Compound  Space group  Case  Method  Mean nearest-neighbour distance [angstrom]  Slab thickness between the outermost nuclei [angstrom]  Minimum nearest-neighbour distance [angstrom]
Y2Pt4InAl(10-10)  P-3m1  t_film = 7.7 Å  DFT-r2SCAN  2.657  6.254  2.529